Simulation summary

ordered SrBr0.5I1.5 [P3m1] | r2SCAN+D3(BJ) | calculated Eg (direct) 4.653 eV